Computed values

Formula & Case & Theory & Remark & C$_Q$(⁶⁹Ga) [MHz] & Local spin population from Voronoi analysis [electrons] \\
\hline
α-GaN & P–Li complex (P$_\text{N}$–Li$_\text{Ga}$), charge +1, spin 1/2, about C1 symmetry, nucleus: Ga with 3 N at 1.92 to 1.95 Å and 1 P at 2.33 Å, 2.33 Å from the atom with the most spin, mean of 2 alike & PBEsol on HSE06 geometries & this charge is never the stable one & 22.8 & 0.029 \\